formula; symmetry; case; method; remark; result; lab value
titanium molybdenum carbide Ti₄MoC₅; R3̄m; +1% uniaxial strain along [0001]; DFT (PBE); -; "electronic DOS in a window of about ±0.2 eV centered on the Fermi energy 0.246 states/eV per atom; elastic strain energy 1.309 meV per atom; σ_uniaxial (tensile > 0) 4.379 GPa"; -
intermetallic RhCo; Pm3̄m; -; WC; -; "electronic DOS in a window of about ±0.2 eV centered on the Fermi energy 1.578 states/eV per atom; Fermi velocity averaged over the Fermi surface 2.852 10⁵ m/s; spin polarisation near the Fermi level -67.93 %; largest atomic spin magnetic moment 2.030 μ_B"; -
intermetallic PtCd₂; Fm3̄m; -; SCAN; -; "electronic DOS in a window of about ±0.2 eV centered on the Fermi energy 0.289 states/eV per atom; Fermi velocity averaged over the Fermi surface 10.96 10⁵ m/s"; -
AgGaSeTe; -; nanosheet, on the lattice of InGaSeTe; rSCAN; -; electronic DOS in a window of about ±0.2 eV centered on the Fermi energy 0.570 states/eV per atom; -
Mn₃Ni₃AsP₂; P6̄; +2.4% biaxial strain in the (0001) plane; rev-vdW-DF2; -; "electronic DOS in a window of about ±0.2 eV centered on the Fermi energy 0.704 states/eV per atom; spin polarisation near the Fermi level -66.23 %; largest atomic spin magnetic moment 2.316 μ_B"; -
FeCrSiGe; P21; +1% biaxial strain in the (100) plane; WC; -; "electronic DOS in a window of about ±0.2 eV centered on the Fermi energy 0.867 states/eV per atom; spin polarisation near the Fermi level -13.51 %; largest atomic spin magnetic moment 0.707 μ_B"; -
intermetallic Fe₂Pd; I4/mmm; -; BLYP; -; "electronic DOS in a window of about ±0.2 eV centered on the Fermi energy 0.801 states/eV per atom; Fermi velocity averaged over the Fermi surface 3.546 10⁵ m/s; spin polarisation near the Fermi level -61.93 %; largest atomic spin magnetic moment 2.762 μ_B"; -
cobalt palladium silicide Co₃PdSi₄; R3; +1.5% uniaxial strain along [0001], other dimensions held; DFT (PBE); -; "electronic DOS in a window of about ±0.2 eV centered on the Fermi energy 0.445 states/eV per atom; elastic strain energy 2.537 meV per atom; σ_uniaxial (tensile > 0) 4.618 GPa"; -
Nb₃S₄Se₂; -; nanosheet; GFN1-xTB (tight binding); -; electronic DOS in a window of about ±0.2 eV centered on the Fermi energy 1.514 states/eV per atom; -
ZrPtAs₂Cl₂; P2/m; -; DFT-LDA; doubtful; electronic DOS in a window of about ±0.2 eV centered on the Fermi energy 0.329 states/eV per atom; -
tin iron hydride SnFeH₂; Cmmm; on the lattice of TiFeH2; DFT (PBEsol); doubtful; electronic DOS in a window of about ±0.2 eV centered on the Fermi energy 0.348 states/eV per atom; -
titanium molybdenum nitride TiMo₃N₄; P2/m; -2.4% biaxial strain in the (100) plane; r2SCAN meta-GGA; -; "electronic DOS in a window of about ±0.2 eV centered on the Fermi energy 0.428 states/eV per atom; elastic strain energy 27.13 meV per atom; mean in-plane normal stress in the tension-positive convention -18.38 GPa"; -
Ti₂SiC; P6̄m2; -; r2SCAN meta-GGA; -; "electronic DOS in a window of about ±0.2 eV centered on the Fermi energy 0.340 states/eV per atom; Fermi velocity averaged over the Fermi surface 4.503 10⁵ m/s"; -
strontium ruthenium niobium oxide Sr₂RuNbO₆; I4/m; -1% biaxial strain in the (001) plane; DFT (PBEsol); -; "electronic DOS in a window of about ±0.2 eV centered on the Fermi energy 0.328 states/eV per atom; spin polarisation near the Fermi level -73.40 %; largest atomic spin magnetic moment 0.731 μ_B; elastic strain energy 2.724 meV per atom; mean in-plane normal stress in the tension-positive convention -3.537 GPa"; -
TaSi; Cmmm; -; DFT (PBEsol); -; "electronic DOS in a window of about ±0.2 eV centered on the Fermi energy 0.408 states/eV per atom; Fermi velocity averaged over the Fermi surface 8.354 10⁵ m/s"; -
AgGaSn; I4mm; -; DFT (PBEsol); -; "electronic DOS in a window of about ±0.2 eV centered on the Fermi energy 0.418 states/eV per atom; Fermi velocity averaged over the Fermi surface 10.70 10⁵ m/s"; -
hafnium zirconium niobium nitride Hf₂ZrNbN₄; Cmmm; -; DFT (PBEsol); -; electronic DOS in a window of about ±0.2 eV centered on the Fermi energy 0.362 states/eV per atom; -
gallium lead oxide GaPbO₂; P6₃/mmc; -; TPSS; -; electronic DOS in a window of about ±0.2 eV centered on the Fermi energy 0.450 states/eV per atom; -
NaTl-type LiAl; -; +3% uniaxial strain along [001], other dimensions held; WC; -; "electronic DOS in a window of about ±0.2 eV centered on the Fermi energy 0.175 states/eV per atom; Fermi velocity averaged over the Fermi surface 5.843 10⁵ m/s"; -
CsCl-type LiAu; Pm3̄m; -; RPBE; -; electronic DOS in a window of about ±0.2 eV centered on the Fermi energy 0.231 states/eV per atom; -
ZrPdTe2S2; P2/m; on the lattice of PtPdTe2S2; DFT (PBEsol); -; electronic DOS in a window of about ±0.2 eV centered on the Fermi energy 0.381 states/eV per atom; -
NaLaTa2O6; P4/mmm; +2% biaxial strain in the (110) plane; DFT (PBEsol); -; "electronic DOS in a window of about ±0.2 eV centered on the Fermi energy 0.287 states/eV per atom; elastic strain energy 9.320 meV per atom; mean in-plane normal stress in the tension-positive convention 5.813 GPa"; -
lanthanum manganese aluminum oxide La₂MnAlO₆; C2/m; -; revPBE; -; "electronic DOS in a window of about ±0.2 eV centered on the Fermi energy 0.134 states/eV per atom; spin polarisation near the Fermi level 100 %; largest atomic spin magnetic moment 3.493 μ_B"; -
tin germanide SnGe; P6₃mc; -; DFT-LDA; doubtful; electronic DOS in a window of about ±0.2 eV centered on the Fermi energy 0.044 states/eV per atom; -
hexagonal HfB₂; -; -; DFT (PBEsol); -; "electronic DOS in a window of about ±0.2 eV centered on the Fermi energy 0.100 states/eV per atom; Hill-averaged shear modulus GH 257.3 GPa; Hill-averaged Young's modulus 583.7 GPa; elastic modulus C11 626.6 GPa; elastic modulus C12 66.96 GPa; elastic modulus C13 134.0 GPa"; shear modulus 228 GPa, Young's modulus 500 GPa (AlB2 type)
TiNbN2; I41/amd; -; DFT (PBEsol); -; "electronic DOS in a window of about ±0.2 eV centered on the Fermi energy 0.439 states/eV per atom; energy per atom referenced to the Pmm2 structure -117.6 meV per atom"; -
TiCo; P-6m2; -; DFT (PBEsol); -; "electronic DOS in a window of about ±0.2 eV centered on the Fermi energy 1.388 states/eV per atom; Fermi velocity averaged over the Fermi surface 2.203 10⁵ m/s"; -
PbIrPAs; P3m1; -2% biaxial strain in the (0001) plane; r2SCAN meta-GGA; -; "electronic DOS in a window of about ±0.2 eV centered on the Fermi energy 0.419 states/eV per atom; Fermi velocity averaged over the Fermi surface 6.768 10⁵ m/s; elastic strain energy 11.14 meV per atom; mean in-plane normal stress in the tension-positive convention -3.443 GPa"; -
D022 HfAl₃; -; -; DFT (PBEsol); -; "electronic DOS in a window of about ±0.2 eV centered on the Fermi energy 0.315 states/eV per atom; Fermi velocity averaged over the Fermi surface 6.494 10⁵ m/s"; -
titanium aluminum silicide Ti₄AlSi₃; Pm; -; LAK; -; electronic DOS in a window of about ±0.2 eV centered on the Fermi energy 0.496 states/eV per atom; -
molybdenum iron boride MoFeB₈; C2/m; -0.75% uniaxial strain along [010]; DFT (PBE); -; "electronic DOS in a window of about ±0.2 eV centered on the Fermi energy 0.109 states/eV per atom; elastic strain energy 0.672 meV per atom; σ_uniaxial (tensile > 0) -3.429 GPa"; -
titanium tantalum niobium carbide TiTaNbC₃; I4mm; +1.6% biaxial strain in the (001) plane; MS2; -; electronic DOS in a window of about ±0.2 eV centered on the Fermi energy 0.328 states/eV per atom; -